Computed values

| Compound | Space group | Method | Formation enthalpy [eV atom⁻¹] |
|---|---|---|---|
| GdMoN<sub>2</sub>S | Cmcm | DFT-PBE | -1.11 |
| InSiI5 | C2/c | r2SCAN+rVV10 | -0.43 |
| TaI<sub>3</sub>Br<sub>2</sub> | P-1 | r2SCAN+rVV10 | -0.73 |
| Na<sub>4</sub>CuAuBi<sub>2</sub> | C2/m | r2SCAN+rVV10 | -0.34 |
| LiBePO<sub>4</sub> (lithium beryllium phosphate) | I-4 | DFT-PBE | -2.48 |
| ZnBe<sub>3</sub>Se<sub>4</sub> | I-42m | r2SCAN+rVV10 | -0.90 |
| Ac2AgSn | Fm-3m | DFT (r2SCAN) | -0.53 |
| Li<sub>4</sub>BiSe<sub>2</sub>I<sub>3</sub> | P-3m1 | r2SCAN+D4 | -1.11 |
| NiPtF<sub>6</sub> | Fdd2 | DFT-PBE | -1.47 |
| Mg<sub>2</sub>AlCr<sub>3</sub>O<sub>8</sub> | R-3m | hybrid DFT (HSE06) | -2.69 |
| RhTi<sub>3</sub>Te<sub>5</sub> | R3m | r2SCAN+rVV10 | -0.70 |
| MnNi<sub>2</sub>Ir | P4/mmm | DFT (r2SCAN) | -0.17 |
| PbAl<sub>2</sub>S<sub>4</sub> | Cccm | r2SCAN+rVV10 | -1.12 |
| Li<sub>4</sub>Mn<sub>4</sub>NiAs<sub>4</sub> | P4mm | DFT (r2SCAN) | -0.56 |
| FeNbO4 | C2/m | r2SCAN+rVV10 | -2.42 |
| Rb<sub>5</sub>Pb<sub>2</sub>Cr<sub>4</sub>O<sub>8</sub> | Cm | r2SCAN+rVV10 | -1.77 |